Relaxed structures from a DFT study of interstitial H in amorphous In-Ti oxide (In:Ti = 5:1)

They can include metastable forms and reference structures, such as a clean host or a free molecule. Learned potentials proposed many of the starting structures, and made any amorphous part.

A periodic cell (HIn50O95Ti10, charge +1), relaxed in r2SCAN:
156
Lattice="12.5954 0 0 0 12.5954 0 0 0 12.5954" pbc="T T T"
O 9.889 0.163 0.221
In 4.448 11.028 0.183
In 1.251 9.435 0.281
In 10.038 10.58 0.326
In 7.715 0.247 0.385
O 5.601 0.333 0.503
In 1.52 2.344 0.521
O 7.783 7.328 0.501
O 12.43 1.128 0.563
In 4.539 7.231 0.642
O 0.766 7.425 0.601
O 2.245 11.353 0.566
O 3.564 2.201 0.661
O 7.915 3.12 0.884
O 10.498 5.462 0.882
In 7.887 5.278 0.999
In 11.176 7.461 1.024
O 8.009 10.78 0.986
In 4.949 3.551 1.343
O 5.707 5.462 1.512
O 2.866 8.569 1.675
In 7.603 8.877 1.813
O 9.815 8.819 1.878
In 11.167 0.685 2.142
In 11.6 4.262 2.22
O 0.683 5.668 2.237
O 4.893 10.951 2.215
O 5.683 8.045 2.291
O 0.887 3.187 2.417
O 0.569 9.684 2.36
O 7.718 0.626 2.508
Ti 1.397 7.52 2.524
O 10.474 11.337 2.524
In 5.244 0.448 2.616
In 1.755 11.477 2.617
O 10.385 2.524 2.736
O 3.04 6.372 2.816
In 8.074 2.712 2.912
O 5.885 2.553 3.018
O 3.451 3.561 2.993
Ti 2.127 4.804 3.027
O 7.904 5.086 3.069
O 3.091 0.479 3.188
O 11.989 7.52 3.207
In 8.508 11.5 3.239
In 4.192 9.322 3.253
O 0.332 0.293 3.378
In 6.084 6.33 3.478
In 11.218 9.505 3.469
O 7.535 9.748 3.747
In 1.708 1.929 3.893
O 11.03 4.744 4.191
O 2.678 10.542 4.292
O 1.822 7.927 4.379
O 5.448 0.169 4.682
In 4.795 3.199 4.74
O 7.617 7.201 4.726
O 1.738 5.07 4.798
O 10.685 0.619 4.927
O 8.549 3.212 4.911
O 5.015 5.296 4.87
In 8.915 5.406 4.854
O 4.682 8.265 4.944
O 12.411 10.684 4.919
In 10.745 2.755 5.019
O 9.792 9.463 5.132
In 12.15 6.342 5.198
In 3.357 6.538 5.215
In 3.442 12.42 5.319
Ti 12.376 12.488 5.314
O 0.199 2.385 5.391
Ti 7.991 8.815 5.403
Ti 1.264 9.443 5.359
O 8.521 11.79 5.371
O 3.083 2.25 5.462
H 9.04 10.949 5.488
O 1.492 0.068 6.005
O 10.208 6.469 6.019
O 12.43 8.338 5.997
In 6.496 11.951 6.254
In 1.514 3.67 6.509
O 6.712 9.85 6.496
O 5.654 2.841 6.605
O 2.173 9.777 6.806
In 7.709 2.982 6.929
O 0.135 5.23 6.92
O 7.785 5.169 6.881
In 4.559 9.094 6.912
O 4.509 11.498 6.904
In 9.7 0.263 6.974
O 9.911 2.458 7.007
O 3.315 7.346 7.084
In 10.802 9.13 7.078
O 8.636 8.309 7.225
O 11.776 12.422 7.193
O 7.61 0.801 7.301
O 3.119 4.754 7.382
In 9.402 6.33 7.927
O 9.595 10.79 7.879
In 0.844 0.667 8.091
O 2.081 2.331 8.105
Ti 6.543 6.017 8.107
O 5.84 7.69 8.087
In 4.271 3.103 8.164
Ti 2.664 6.334 8.471
In 7.775 9.749 8.535
O 10.907 7.62 8.601
In 12.341 6.047 8.789
O 1.272 7.567 8.779
In 1.618 9.636 8.83
O 11.996 9.995 8.846
O 5.595 4.739 8.901
O 4.008 9.65 8.94
In 10.243 2.736 9.033
O 6.684 11.547 8.966
O 2.092 11.837 8.95
In 4.324 11.751 8.985
O 7.94 2.655 9.107
O 10.501 4.876 9.12
Ti 7.093 0.786 9.246
O 5.277 1.243 9.184
O 9.857 0.474 9.26
O 7.825 6.368 9.336
O 12.236 2.066 9.48
Ti 10.765 11.41 9.486
O 1.474 5.132 9.64
O 3.72 6.705 9.847
In 1.442 3.086 10.057
O 3.601 3.293 10.187
In 5.076 8.335 10.182
O 7.241 8.812 10.341
In 11.248 8.579 10.468
O 12.123 12.101 10.594
O 9.866 10.405 10.693
In 4.678 4.999 10.874
O 1.552 9.851 10.906
O 7.467 0.97 11.049
O 12.08 6.513 10.967
O 3.998 12.1 11.019
In 1.674 11.957 11.083
O 1.969 1.387 11.232
O 10.047 2.978 11.184
Ti 7.812 7.215 11.15
In 7.785 3.104 11.293
In 10.399 5.194 11.294
O 9.647 7.409 11.269
In 11.24 1.23 11.438
In 4.352 1.61 11.386
O 5.871 6.678 11.415
O 8.271 5.147 11.539
O 5.702 3.344 11.846
In 1.337 5.85 11.789
O 0.645 3.883 12.002
O 4.65 9.079 12.108
O 11.639 9.29 12.448
O 3.314 5.663 12.454

A periodic cell (HIn50O95Ti10, charge +1), relaxed in HSE06:
156
Lattice="12.5954 0 0 0 12.5954 0 0 0 12.5954" pbc="T T T"
O 9.898 0.141 0.215
In 4.424 11.023 0.178
In 1.226 9.45 0.275
In 10.053 10.567 0.331
In 7.709 0.191 0.375
O 5.611 0.29 0.535
O 7.793 7.336 0.473
O 12.41 1.209 0.578
In 1.55 2.351 0.557
In 4.564 7.237 0.619
O 0.777 7.439 0.605
O 2.229 11.365 0.565
O 3.591 2.187 0.678
O 7.87 3.16 0.911
O 10.544 5.457 0.882
In 7.866 5.298 1.002
O 8.027 10.749 0.977
In 11.219 7.441 1.069
In 5.007 3.535 1.335
O 5.713 5.47 1.506
O 2.853 8.564 1.667
In 7.633 8.858 1.811
O 9.839 8.799 1.88
In 11.152 0.681 2.122
In 11.621 4.251 2.243
O 0.709 5.638 2.19
O 4.803 10.955 2.214
O 5.693 8.046 2.282
O 0.53 9.737 2.32
O 7.762 0.618 2.484
O 0.929 3.165 2.484
Ti 1.424 7.493 2.511
O 10.461 11.339 2.53
In 5.197 0.439 2.621
In 1.732 11.488 2.606
O 10.396 2.515 2.746
O 2.994 6.389 2.825
In 8.07 2.694 2.911
O 3.536 3.704 2.921
O 5.878 2.517 3.046
Ti 2.117 4.782 3.049
O 7.897 5.116 3.074
O 3.061 0.484 3.24
O 12.017 7.517 3.201
In 4.166 9.301 3.226
In 8.507 11.496 3.246
O 0.294 0.281 3.38
In 6.092 6.344 3.471
In 11.222 9.502 3.457
O 7.569 9.733 3.738
In 1.648 1.874 4.002
O 11.026 4.739 4.193
O 2.636 10.507 4.265
O 1.809 7.953 4.361
O 5.419 0.06 4.666
In 4.779 3.272 4.721
O 7.618 7.214 4.746
O 1.708 5.134 4.794
O 8.549 3.205 4.902
O 5.007 5.356 4.87
In 8.898 5.394 4.86
O 4.66 8.304 4.939
O 12.405 10.675 4.928
O 10.698 0.604 4.962
In 10.729 2.747 5.028
O 9.802 9.449 5.132
In 12.134 6.332 5.209
In 3.338 6.582 5.195
In 3.437 12.234 5.286
Ti 12.358 12.465 5.316
O 0.156 2.432 5.449
O 3.02 2.486 5.432
Ti 8.016 8.813 5.407
Ti 1.228 9.421 5.374
O 8.529 11.792 5.373
H 9.046 10.959 5.493
O 1.523 0.155 5.907
O 10.193 6.426 6.029
O 12.405 8.327 5.998
In 6.5 11.938 6.251
In 1.518 3.733 6.508
O 6.746 9.846 6.504
O 5.643 2.853 6.58
O 2.079 9.841 6.814
In 7.697 2.955 6.931
O 7.785 5.138 6.886
O 0.151 5.274 6.942
In 4.602 9.053 6.923
O 4.524 11.461 6.914
In 9.717 0.254 7.008
O 9.889 2.437 7.017
O 3.239 7.395 7.056
In 10.798 9.121 7.091
O 8.662 8.323 7.234
O 11.831 12.422 7.184
O 7.603 0.778 7.31
O 3.121 4.795 7.419
In 9.405 6.325 7.936
O 9.627 10.795 7.888
In 0.888 0.699 8.042
O 5.824 7.612 8.028
O 2.079 2.369 8.099
In 4.262 3.123 8.144
Ti 6.542 5.971 8.099
Ti 2.659 6.359 8.464
In 7.809 9.777 8.539
O 10.915 7.608 8.597
In 12.348 6.05 8.816
O 1.273 7.58 8.829
In 1.604 9.642 8.845
O 5.609 4.702 8.903
O 4.036 9.639 8.925
O 11.988 9.986 8.884
O 2.099 11.863 8.943
In 10.256 2.731 9.036
O 6.699 11.548 8.986
In 4.331 11.735 8.99
O 7.938 2.62 9.112
O 10.507 4.869 9.126
O 5.281 1.229 9.171
O 9.913 0.461 9.254
Ti 7.072 0.788 9.254
O 7.818 6.338 9.319
O 12.251 2.07 9.495
Ti 10.793 11.4 9.521
O 1.482 5.148 9.655
O 3.758 6.702 9.791
In 1.452 3.095 10.069
O 3.609 3.284 10.173
In 5.081 8.329 10.177
O 7.231 8.782 10.289
In 11.217 8.552 10.47
O 12.12 12.092 10.645
O 9.868 10.404 10.695
In 4.671 4.997 10.857
O 1.593 9.884 10.915
O 12.065 6.495 10.986
O 4.009 12.114 11.017
O 7.462 0.964 11.06
Ti 7.8 7.195 11.116
In 1.681 11.978 11.073
O 10.043 2.97 11.179
O 9.608 7.379 11.188
O 1.977 1.397 11.256
In 7.783 3.09 11.307
In 10.38 5.194 11.297
In 11.252 1.239 11.443
In 4.329 1.62 11.385
O 5.874 6.669 11.396
O 8.267 5.131 11.55
O 5.695 3.338 11.835
In 1.334 5.854 11.802
O 0.721 3.881 12.018
O 4.674 9.085 12.1
O 3.325 5.727 12.4
O 11.618 9.253 12.432

A periodic cell (HIn50O95Ti10, charge -1), relaxed in r2SCAN:
156
Lattice="12.5954 0 0 0 12.5954 0 0 0 12.5954" pbc="T T T"
O 9.962 0.107 0.132
In 1.344 9.291 0.214
In 4.508 10.988 0.227
In 10.096 10.534 0.317
In 7.76 0.094 0.471
O 7.787 7.402 0.51
O 2.262 11.196 0.454
O 5.676 0.212 0.614
O 12.453 1.085 0.628
O 8.01 10.62 0.616
O 3.85 2.175 0.672
In 4.632 7.236 0.655
O 0.724 7.338 0.662
In 11.125 7.407 0.677
In 1.703 2.141 0.772
O 7.712 3.249 0.978
O 10.478 5.393 0.954
In 7.999 5.391 1.113
In 5.257 3.597 1.284
O 5.794 5.589 1.549
O 2.871 8.403 1.606
O 9.908 8.713 1.775
In 7.66 8.987 1.837
In 10.986 0.69 2.059
O 0.856 5.464 2.162
O 0.481 9.706 2.227
O 2.422 0.745 2.299
In 11.684 4.258 2.326
O 5.701 8.186 2.309
O 4.572 11.067 2.318
In 4.589 0.648 2.446
In 1.484 11.504 2.436
O 8.375 0.629 2.463
O 10.499 11.248 2.485
O 0.921 3.095 2.648
Ti 1.407 7.289 2.559
O 3.668 3.77 2.729
O 10.407 2.573 2.758
In 8.073 2.669 2.944
O 5.919 2.381 3.02
O 2.994 6.278 2.997
O 7.857 5.145 3.161
In 3.993 9.289 3.225
Ti 2.161 4.554 3.284
O 12.165 7.412 3.329
In 11.26 9.368 3.339
O 0.082 0.237 3.478
In 6.047 6.476 3.578
O 7.744 9.896 3.706
In 8.871 11.7 3.76
In 1.659 1.658 4.109
O 2.499 10.668 4.133
O 10.96 4.743 4.251
O 1.984 8.149 4.279
H 6.28 12.498 4.406
O 3.888 0.97 4.48
In 4.718 3.125 4.652
O 7.652 7.363 4.751
O 10.453 0.494 4.924
O 8.489 3.189 4.939
O 5.019 5.283 4.908
O 1.443 5.474 4.904
In 8.884 5.462 4.897
O 4.692 8.236 4.887
In 10.649 2.727 5.046
O 2.621 3.313 4.952
O 12.357 10.637 4.993
O 9.999 9.189 5.053
In 3.316 6.523 5.234
In 12.122 6.316 5.282
Ti 1.222 9.402 5.347
Ti 12.205 12.441 5.315
Ti 8.142 8.998 5.375
O 0.025 2.327 5.52
In 3.198 11.934 5.619
O 8.557 11.402 5.744
O 1.402 0.246 5.942
O 10.197 6.475 6.08
O 12.588 8.281 6.148
In 6.546 11.965 6.056
In 1.33 3.794 6.542
O 5.534 2.776 6.561
O 6.673 9.815 6.55
O 2.284 9.998 6.691
In 7.633 2.927 6.944
O 7.802 5.127 6.894
In 4.718 8.959 6.898
O 4.682 11.621 6.94
In 9.596 0.149 7.028
O 9.833 2.373 7.031
O 12.494 5.151 7.095
O 3.243 7.43 7.08
In 10.848 9.11 7.068
O 11.736 12.435 7.229
O 8.727 8.362 7.252
O 7.519 0.785 7.353
O 3.033 4.82 7.439
O 2.08 2.362 8.037
In 9.446 6.339 7.977
O 9.69 10.73 8.015
In 0.81 0.707 8.112
In 4.212 3.138 8.144
Ti 6.609 5.946 8.147
O 5.877 7.582 8.09
Ti 2.66 6.37 8.503
In 7.816 9.786 8.516
O 10.973 7.592 8.652
In 1.692 9.639 8.73
O 1.253 7.564 8.826
O 12.091 10.009 8.768
O 5.605 4.676 8.878
O 4.104 9.639 8.876
O 2.184 11.883 8.877
In 10.222 2.701 9.04
In 12.36 5.987 8.966
In 4.45 11.733 9.017
O 6.756 11.534 9.138
O 7.948 2.654 9.152
O 10.472 4.84 9.195
O 9.858 0.476 9.29
Ti 7.124 0.774 9.332
O 5.312 1.243 9.258
O 7.888 6.317 9.38
O 12.267 2.124 9.512
Ti 10.838 11.445 9.457
O 1.525 5.127 9.776
O 3.79 6.733 9.809
In 1.501 3.044 10.167
O 3.619 3.28 10.174
In 5.143 8.342 10.181
O 7.31 8.781 10.307
In 11.307 8.66 10.398
O 12.27 12.16 10.474
O 9.997 10.435 10.687
In 4.686 5.02 10.844
O 1.613 9.778 10.809
In 1.78 11.891 11.042
O 4.083 12.053 11.036
O 12.076 6.359 11.144
O 7.479 0.985 11.155
O 10.062 2.915 11.238
Ti 7.862 7.229 11.194
O 2.075 1.33 11.326
In 4.417 1.599 11.348
In 7.811 3.104 11.357
In 10.4 5.066 11.352
O 5.94 6.677 11.38
O 9.737 7.457 11.364
In 11.364 1.217 11.459
O 8.315 5.162 11.626
O 5.751 3.394 11.741
In 1.364 5.691 12.002
O 4.713 9.071 12.103
O 0.817 3.697 12.162
O 11.748 9.294 12.344
O 3.399 5.709 12.418

A periodic cell (HIn50O95Ti10, charge -1), relaxed in HSE06:
156
Lattice="12.5954 0 0 0 12.5954 0 0 0 12.5954" pbc="T T T"
O 9.971 0.091 0.153
In 1.32 9.299 0.212
In 4.473 10.98 0.224
In 10.115 10.531 0.327
O 2.236 11.199 0.441
In 7.759 0.055 0.47
O 7.792 7.398 0.497
O 12.43 1.157 0.617
O 8.042 10.596 0.622
O 5.689 0.138 0.66
O 3.871 2.142 0.669
In 4.626 7.247 0.664
O 0.721 7.34 0.669
In 11.126 7.392 0.659
In 1.71 2.146 0.766
O 10.503 5.384 0.941
O 7.718 3.266 0.999
In 7.965 5.393 1.109
In 5.236 3.601 1.288
O 5.777 5.588 1.542
O 2.857 8.404 1.614
O 9.937 8.707 1.766
In 7.682 8.97 1.835
In 11.022 0.68 2.063
O 0.824 5.477 2.197
O 0.465 9.747 2.206
O 2.405 0.756 2.291
In 11.667 4.251 2.336
O 5.709 8.184 2.312
O 4.45 11.066 2.311
In 4.572 0.65 2.43
O 8.325 0.601 2.471
O 10.494 11.254 2.499
In 1.537 11.491 2.452
O 0.91 3.108 2.639
Ti 1.39 7.289 2.564
O 3.627 3.781 2.696
O 10.405 2.545 2.767
In 8.062 2.63 2.939
O 5.9 2.402 3.015
O 2.957 6.282 2.994
O 7.858 5.23 3.161
In 3.975 9.277 3.229
Ti 2.141 4.56 3.277
In 11.265 9.373 3.339
O 12.182 7.436 3.355
O 0.098 0.224 3.483
In 6.059 6.488 3.582
O 7.766 9.874 3.704
In 8.864 11.69 3.758
In 1.644 1.672 4.095
O 2.495 10.664 4.176
O 10.952 4.734 4.253
O 1.975 8.163 4.281
H 6.234 12.45 4.433
O 3.879 0.979 4.453
In 4.701 3.134 4.641
O 7.641 7.378 4.8
O 10.481 0.489 4.937
O 8.484 3.191 4.917
O 2.614 3.32 4.932
O 4.989 5.292 4.86
In 8.883 5.448 4.898
O 1.441 5.475 4.906
O 4.684 8.245 4.884
In 10.65 2.715 5.041
O 12.365 10.637 5.005
O 9.997 9.191 5.053
In 3.304 6.536 5.21
In 12.12 6.318 5.287
Ti 12.22 12.431 5.312
Ti 8.154 8.994 5.383
Ti 1.22 9.402 5.37
O 0.029 2.357 5.51
In 3.208 11.959 5.614
O 8.555 11.431 5.738
O 1.407 0.26 5.927
O 10.19 6.447 6.08
O 12.573 8.29 6.149
In 6.547 11.96 6.086
In 1.333 3.809 6.53
O 5.528 2.803 6.552
O 6.679 9.817 6.568
O 2.238 9.995 6.722
In 7.632 2.912 6.938
O 7.805 5.102 6.906
In 4.759 8.898 6.904
In 9.611 0.151 7.03
O 9.823 2.372 7.027
O 4.669 11.697 6.956
O 12.522 5.177 7.101
O 3.25 7.414 7.064
In 10.847 9.117 7.07
O 11.759 12.448 7.219
O 8.748 8.384 7.26
O 7.525 0.785 7.367
O 3.029 4.822 7.446
O 2.076 2.376 8.027
In 9.461 6.337 7.975
O 9.704 10.745 8.017
In 0.828 0.719 8.095
In 4.209 3.161 8.132
O 5.896 7.517 8.061
Ti 6.631 5.91 8.165
Ti 2.67 6.372 8.494
In 7.834 9.806 8.523
O 10.981 7.588 8.649
In 1.662 9.641 8.745
O 1.277 7.562 8.822
O 12.076 10.004 8.795
O 5.619 4.658 8.891
O 4.17 9.63 8.856
O 2.175 11.888 8.887
In 10.23 2.698 9.034
In 12.371 5.996 8.971
In 4.455 11.72 9.023
O 6.775 11.548 9.141
O 7.953 2.634 9.16
O 10.487 4.835 9.19
O 9.9 0.475 9.288
Ti 7.118 0.783 9.344
O 5.329 1.239 9.28
O 7.915 6.301 9.379
O 12.277 2.12 9.518
Ti 10.85 11.445 9.47
O 1.531 5.137 9.771
O 3.814 6.726 9.777
In 1.504 3.052 10.162
O 3.623 3.284 10.159
In 5.148 8.336 10.188
O 7.315 8.756 10.281
In 11.241 8.658 10.392
O 12.255 12.149 10.509
O 9.991 10.447 10.684
In 4.689 5.022 10.843
O 1.656 9.788 10.815
In 1.778 11.9 11.037
O 4.088 12.062 11.034
O 12.07 6.338 11.146
O 7.486 0.981 11.17
O 10.059 2.913 11.225
Ti 7.854 7.214 11.182
O 2.082 1.334 11.32
In 4.392 1.611 11.327
In 10.388 5.061 11.343
In 7.805 3.094 11.371
O 5.953 6.674 11.362
O 9.725 7.436 11.354
In 11.344 1.212 11.457
O 8.312 5.15 11.634
O 5.745 3.4 11.754
In 1.369 5.708 11.984
O 4.731 9.069 12.106
O 0.898 3.714 12.155
O 11.736 9.275 12.318
O 3.401 5.758 12.384

A periodic cell (In50O95Ti10), relaxed in r2SCAN:
155
Lattice="12.5954 0 0 0 12.5954 0 0 0 12.5954" pbc="T T T"
O 9.983 0.13 0.085
In 1.292 9.345 0.216
In 10.065 10.566 0.221
In 4.485 11.006 0.2
In 7.754 0.129 0.421
O 7.774 7.395 0.469
O 2.23 11.275 0.475
O 5.67 0.237 0.63
O 12.51 1.063 0.614
O 3.765 2.181 0.642
In 4.604 7.232 0.616
O 0.662 7.378 0.63
In 11.062 7.429 0.591
O 8.009 10.646 0.608
In 1.69 2.202 0.718
O 7.675 3.228 0.947
O 10.465 5.397 0.904
In 7.978 5.377 1.052
In 5.258 3.529 1.251
O 5.778 5.546 1.481
O 2.839 8.422 1.575
O 9.876 8.701 1.764
In 7.631 8.979 1.785
In 10.998 0.679 2.024
O 0.872 5.493 2.128
O 0.494 9.708 2.23
In 11.679 4.29 2.269
O 5.685 8.138 2.275
O 4.654 10.971 2.263
O 8.354 0.619 2.398
O 10.513 11.233 2.403
Ti 1.387 7.333 2.519
In 1.535 11.533 2.462
In 4.794 0.499 2.566
O 0.942 3.121 2.567
O 2.68 0.703 2.709
O 10.427 2.569 2.723
O 3.733 3.834 2.738
In 8.093 2.647 2.91
O 5.92 2.366 3.042
O 3.002 6.315 2.958
O 7.863 5.136 3.104
Ti 2.196 4.603 3.217
In 4.007 9.256 3.198
O 12.159 7.413 3.329
In 11.243 9.36 3.3
O 0.083 0.223 3.418
In 6.062 6.426 3.48
In 8.858 11.588 3.61
O 7.63 9.882 3.679
In 1.468 1.733 4.091
O 2.494 10.586 4.111
O 10.976 4.742 4.209
O 1.955 8.082 4.291
In 4.803 3.27 4.626
O 4.872 0.242 4.695
O 7.626 7.317 4.707
In 8.894 5.454 4.845
O 10.544 0.479 4.888
O 8.483 3.219 4.902
O 1.519 5.362 4.87
O 5.052 5.363 4.916
O 4.69 8.312 4.912
O 12.341 10.609 4.943
In 10.635 2.729 5.005
O 2.752 3.084 4.988
O 9.862 9.454 5.006
In 12.146 6.294 5.244
In 3.337 6.58 5.223
Ti 8.034 8.948 5.335
Ti 1.193 9.373 5.327
Ti 12.206 12.388 5.316
O 8.193 12.196 5.378
O 0.011 2.414 5.531
In 3.195 11.877 5.557
O 1.45 0.283 5.854
O 10.191 6.525 6.003
O 12.518 8.276 6.099
In 6.319 12.132 6.075
O 5.534 2.803 6.529
In 1.398 3.81 6.508
O 6.747 9.936 6.457
O 2.18 10.022 6.683
In 9.506 0.219 6.916
In 7.62 2.971 6.945
O 7.791 5.157 6.86
In 4.696 9.052 6.903
O 9.797 2.391 6.983
O 12.56 5.202 7.046
In 10.787 9.127 6.988
O 4.588 11.426 6.995
O 3.215 7.485 7.064
O 8.685 8.364 7.199
O 11.746 12.447 7.198
O 7.401 0.85 7.417
O 3.061 4.858 7.399
O 9.6 10.825 7.789
In 9.432 6.34 7.914
O 2.082 2.387 8.02
O 5.88 7.665 8.042
In 0.814 0.739 8.069
In 4.212 3.164 8.121
Ti 6.586 6.001 8.1
Ti 2.639 6.406 8.471
In 7.805 9.822 8.482
O 10.934 7.617 8.594
In 1.648 9.668 8.729
O 12.024 10.036 8.685
O 5.604 4.716 8.839
O 1.23 7.603 8.829
In 12.335 6.029 8.915
O 4.02 9.628 8.915
O 2.14 11.905 8.88
In 10.196 2.695 9.007
O 7.933 2.691 9.146
O 10.466 4.844 9.132
O 6.695 11.532 9.149
In 4.389 11.718 9.054
O 9.809 0.494 9.176
O 5.241 1.248 9.242
Ti 7.06 0.773 9.317
O 7.87 6.348 9.33
Ti 10.806 11.493 9.338
O 12.249 2.133 9.468
O 1.495 5.163 9.729
O 3.787 6.739 9.762
In 1.465 3.091 10.115
O 3.587 3.322 10.141
In 5.126 8.355 10.165
In 11.263 8.704 10.329
O 7.293 8.8 10.271
O 12.191 12.169 10.43
O 9.922 10.455 10.531
In 4.668 5.037 10.818
O 1.535 9.835 10.815
In 1.713 11.933 11.04
O 7.461 1.006 11.133
O 12.034 6.388 11.097
Ti 7.846 7.244 11.143
O 4.025 12.09 11.053
O 10.066 2.913 11.209
O 2.014 1.371 11.273
In 4.351 1.634 11.313
In 7.785 3.118 11.31
In 10.403 5.048 11.302
O 5.923 6.686 11.349
O 9.709 7.502 11.322
In 11.394 1.252 11.443
O 8.317 5.164 11.573
O 5.714 3.388 11.713
In 1.324 5.739 11.952
O 0.755 3.74 12.118
O 4.696 9.082 12.085
O 11.691 9.339 12.285
O 3.354 5.736 12.374

A periodic cell (HIn50O95Ti10, charge +1), relaxed in r2SCAN:
156
Lattice="12.5954 0 0 0 12.5954 0 0 0 12.5954" pbc="T T T"
O 9.931 0.157 0.195
In 4.476 11.036 0.204
In 1.273 9.408 0.261
In 10.026 10.569 0.273
In 7.746 0.145 0.438
O 12.496 1.039 0.53
In 1.547 2.318 0.505
O 2.25 11.334 0.546
O 5.644 0.313 0.576
O 3.584 2.206 0.614
O 0.687 7.425 0.59
O 7.775 7.356 0.553
O 7.964 10.653 0.596
In 4.525 7.222 0.675
In 11.056 7.464 0.708
O 7.856 3.126 0.912
O 10.47 5.428 0.857
In 7.881 5.289 1.027
In 5.006 3.503 1.347
O 5.691 5.455 1.523
O 2.839 8.524 1.646
O 9.864 8.784 1.805
In 7.62 9.008 1.823
In 11.168 0.653 2.073
O 0.712 5.599 2.139
In 11.605 4.261 2.179
O 4.853 10.915 2.244
O 5.707 8.085 2.284
O 0.567 9.668 2.334
O 0.882 3.139 2.397
Ti 1.33 7.462 2.505
O 10.479 11.304 2.498
O 7.857 0.522 2.601
In 1.755 11.459 2.597
In 5.31 0.363 2.686
O 10.405 2.505 2.689
O 3.021 6.333 2.804
In 8.074 2.663 2.918
O 5.897 2.488 3.028
O 3.461 3.53 2.972
Ti 2.134 4.764 3.006
O 7.879 5.076 3.085
O 3.078 0.461 3.186
In 4.127 9.267 3.248
O 12.106 7.458 3.294
O 0.294 0.244 3.384
In 11.24 9.422 3.372
In 6.088 6.375 3.486
O 7.68 9.94 3.711
In 8.867 11.713 3.777
In 1.669 1.886 3.874
O 11.021 4.737 4.147
O 1.922 7.954 4.343
O 2.667 10.548 4.29
O 7.684 7.298 4.605
In 4.774 3.166 4.721
O 5.425 0.208 4.753
O 10.541 0.551 4.83
O 1.692 5.058 4.779
O 5.011 5.269 4.83
In 8.93 5.456 4.817
O 8.541 3.221 4.905
O 4.7 8.21 4.915
O 12.401 10.628 4.93
In 10.722 2.755 4.952
O 9.899 9.308 5.055
In 12.198 6.264 5.197
In 3.362 6.507 5.199
Ti 8.035 8.919 5.307
Ti 1.287 9.392 5.344
In 3.409 12.408 5.323
Ti 12.344 12.42 5.292
O 3.031 2.234 5.449
O 0.142 2.321 5.368
O 8.49 11.644 5.792
O 1.423 0.013 6.006
O 10.257 6.412 6.04
O 12.542 8.237 6.032
In 6.47 11.957 6.343
O 6.628 9.795 6.439
In 1.487 3.612 6.495
O 5.609 2.889 6.603
O 2.249 9.709 6.779
In 9.638 0.452 6.907
In 7.658 3.061 6.944
O 0.114 5.151 6.944
O 7.74 5.226 6.877
In 4.536 9.095 6.883
O 4.466 11.508 6.917
O 9.915 2.571 6.984
In 10.825 8.96 6.983
H 9.123 10.848 6.985
O 3.437 7.269 7.1
O 8.609 8.233 7.14
O 11.676 12.43 7.162
O 7.532 0.943 7.327
O 3.071 4.714 7.388
In 9.395 6.29 7.918
O 9.518 10.557 7.861
In 0.772 0.632 8.11
O 2.037 2.283 8.101
Ti 6.554 6.084 8.149
In 4.264 3.107 8.167
O 5.912 7.821 8.191
Ti 2.675 6.308 8.47
In 7.562 9.513 8.475
O 10.9 7.581 8.605
O 1.283 7.542 8.726
O 11.997 9.99 8.72
In 12.347 6.016 8.798
In 1.632 9.623 8.793
O 5.588 4.797 8.89
O 3.995 9.652 8.949
O 6.706 11.517 8.852
O 2.081 11.826 8.931
In 10.198 2.737 9.039
In 4.321 11.753 8.99
O 9.75 0.427 9.111
O 7.947 2.693 9.149
O 10.488 4.864 9.132
O 5.298 1.229 9.22
Ti 7.135 0.753 9.257
O 7.848 6.405 9.365
Ti 10.788 11.423 9.37
O 12.189 2.079 9.471
O 1.473 5.128 9.671
O 3.724 6.698 9.847
In 1.431 3.076 10.036
O 3.598 3.301 10.166
In 5.032 8.347 10.235
In 11.248 8.629 10.395
O 7.241 8.809 10.427
O 12.129 12.146 10.44
O 9.927 10.438 10.587
In 4.672 5.004 10.889
O 1.514 9.84 10.87
O 12.057 6.492 10.982
O 4.013 12.095 11.031
O 7.49 0.929 11.071
In 1.689 11.936 11.07
O 1.964 1.372 11.194
O 10.043 2.943 11.203
Ti 7.801 7.236 11.24
In 4.366 1.613 11.347
In 7.781 3.075 11.33
In 10.383 5.141 11.284
In 11.29 1.233 11.431
O 5.871 6.682 11.442
O 9.697 7.46 11.39
O 8.266 5.151 11.56
O 5.701 3.341 11.826
In 1.308 5.815 11.828
O 0.615 3.838 11.997
O 4.593 9.079 12.132
O 3.296 5.668 12.446
O 11.67 9.363 12.355
